Simulation summary

amorphous InGaZnO4, In atom (bonded to 6 O at 2.05 to 2.50 Å), defect-free, quenched sample 4 by HSE06 on r2SCAN geometries (remark: such values missed their lab check, which had only other elements; a learned potential made the glass) => ¹¹⁵In C_Q -122 MHz